First-principles data

* orthorhombic SrCd₃O₄ (No. 44): r²SCAN electronic contribution to the dielectric constant from r2SCAN 4.77
* SrCa3O4 (C2/m): r²SCAN electronic contribution to the dielectric constant from r2SCAN 3.53